Simulation summary

With DFT-r2SCAN, we obtain for Ba2MgCu3As4 (space group P-4m2) a unscreened plasma energy of free electrons of 4.02 eV, a least unscreened plasma energy over polarisations of 0.80 eV, a lowest plasmon of 12.65 eV, a sunlight absorbed by an opaque piece of 57 %, a daylight through a 10 nm film of 41 % and a width of hyperbolic range of 0.81 eV.